First-principles data

[transition-state theory on rev-vdW-DF2//r2SCAN+rVV10] clean ruthenium (0001) surface, tricarbonyl(2,3-dimethylbutadiene)ruthenium adsorbed on a full inhibitor layer of bis(dimethylamino)dimethylsilane (bound by SiMe2(NMe2)2 → SiC6H17N2* + ½ H2; 1.9 per nm²), less one molecule per cell,, simulation cell cross-section 1.57 nm² (remark: not checked against measurements; with estimated vibrations): Arrhenius activation energy of molecular desorption (250 °C) = 3.12 eV, log10 of the rate constant of molecular desorption in s⁻¹ (150 °C) = -17.4, log10 of the rate constant of molecular desorption in s⁻¹ (250 °C) = -10.3, log10 of the rate constant of molecular desorption in s⁻¹ (350 °C) = -5.5
[transition-state theory on r2SCAN+rVV10] amorphous Al2O3 film surface with an areal OH density of 7.2/nm², trimethoxy(phenyl)silane adsorbed, simulation cell cross-section 2.22 nm² (remark: not checked against measurements; one patch of a glass that a learned potential made; the slab has a lower form): Arrhenius activation energy of molecular desorption (250 °C) = 1.54 eV, log10 of the prefactor of molecular desorption in s⁻¹ (250 °C) = 20.9, log10 of the rate constant of molecular desorption in s⁻¹ (150 °C) = 2.5, log10 of the rate constant of molecular desorption in s⁻¹ (250 °C) = 6.1, log10 of the rate constant of molecular desorption in s⁻¹ (350 °C) = 8.4, log10 of the rate constant of molecular desorption in s⁻¹ (450 °C) = 10.1
[transition-state theory on HSE06-D3(BJ)//r2SCAN+rVV10] amorphous SiO2 film surface with an areal OH density of 4.1/nm², SiH3(NSi2H6) adsorbed, simulation cell cross-section 1.45 nm² (remark: not checked against measurements; one patch of a glass that a learned potential made; the slab has a lower form): Arrhenius activation energy of molecular desorption (250 °C) = 0.80 eV, log10 of the rate constant of molecular desorption in s⁻¹ (150 °C) = 7.8, log10 of the rate constant of molecular desorption in s⁻¹ (250 °C) = 9.7, log10 of the rate constant of molecular desorption in s⁻¹ (350 °C) = 10.9, log10 of the rate constant of molecular desorption in s⁻¹ (450 °C) = 11.7
[transition-state theory on r2SCAN+rVV10] bare W(110), dicarbonyl(methylcyclopentadienyl)(nitrosyl)molybdenum adsorbed on a full inhibitor layer of aniline (bound by aniline → C6H6N* + ½ H2; 2.0 per nm²), 1.48 nm² cell (remark: not checked against measurements; with estimated vibrations): Arrhenius activation energy of molecular desorption (250 °C) = 4.19 eV, log10 of the prefactor of molecular desorption in s⁻¹ (250 °C) = 22.1, log10 of the rate constant of molecular desorption in s⁻¹ (150 °C) = -27.8, log10 of the rate constant of molecular desorption in s⁻¹ (250 °C) = -18.2, log10 of the rate constant of molecular desorption in s⁻¹ (350 °C) = -11.8